First-principles data

| formula | space group | case | functional | remark | result |
|---|---|---|---|---|---|
| monoclinic hafnium dioxide | - | defect pair of a Cu interstitial defect and La at the Hf position, q = 0 | r2SCAN meta-GGA | such values missed their lab check | initial-state O 1s binding-energy shift from the perfect crystal (one atom 1.6 Å from the defect's centre, the lower in value of 2 sorts there) 0.00 eV; initial-state O 1s binding-energy shift from the perfect crystal (one atom 1.6 Å from the defect's centre, the higher in value of 2 sorts there) 0.30 eV; initial-state O 1s binding-energy shift from the perfect crystal (one atom 2.4 Å from the defect's centre) -0.24 eV; initial-state O 1s binding-energy shift from the perfect crystal (one atom 2.6 Å from the defect's centre) -0.22 eV; initial-state O 1s binding-energy shift from the perfect crystal (one atom 2.7 Å from the defect's centre) 0.44 eV; initial-state O 1s binding-energy shift from the perfect crystal (one atom 3.2 Å from the defect's centre, the lower in value of 2 sorts there) -0.23 eV |
| monoclinic ZrO2 | P21/c | Ga on Zr's site next to Sr on Zr's site, charge -3 | r2SCAN meta-GGA | such values missed their lab check | initial-state O 1s binding-energy shift from the perfect crystal (one atom 4.4 Å from the defect's centre) -0.86 eV |
| sapphire (aluminium oxide) | - | defect pair of Zr at the Al position and C at the O position, q = +1 | r2SCAN meta-GGA | such values missed their lab check | initial-state O 1s binding-energy shift from the perfect crystal (one atom 2.1 Å from the defect's centre) 0.13 eV; initial-state O 1s binding-energy shift from the perfect crystal (mean over 2 atoms 2.3 Å from the defect's centre) 0.51 eV; initial-state O 1s binding-energy shift from the perfect crystal (one atom 2.4 Å from the defect's centre) 1.87 eV; initial-state O 1s binding-energy shift from the perfect crystal (one atom 2.5 Å from the defect's centre) 0.69 eV; initial-state O 1s binding-energy shift from the perfect crystal (one atom 2.8 Å from the defect's centre) 0.55 eV; initial-state O 1s binding-energy shift from the perfect crystal (one atom 2.9 Å from the defect's centre) 0.23 eV |